First-principles data

cubic CuAl₃ [Pm3̄n, #223]; LDA; average volume per atom 14.6 Å^3/atom